Formula & System & Functional & Length of the new Si-O bond in the product [Å] \\
\hline
α-cristobalite SiO₂(101) with a single-silanol surface concentration of 4.9 × 10¹⁴ cm⁻² & reaction Ge-O-H* + SiCl4 → Ge-O-SiCl3* + HCl (next cycle's ligand exchange; following O-H* + GeCl4 → O-GeCl3* + HCl and then O-GeCl3* + H2O → O-GeCl2(OH)* + HCl and then O-GeCl2(OH)* + H2O → O-GeCl(OH)2* + HCl and then O-GeCl(OH)2* + H2O → O-Ge(OH)3* + HCl; the grafted Ge is bonded to one O of the surface), 1.63 nm² surface cell & r2SCAN+rVV10 & 1.61 \\